formula	case	method	remark	half of the polarisation reversal 2P_s along the c-axis [μC/cm²]
polar o-phase of ZrO2 (Pca2₁)	(101) film at 0% biaxial strain, uniform polarization reversal with the polar and spacer layers swapping roles	r2SCAN meta-GGA	not checked against measurements	51.7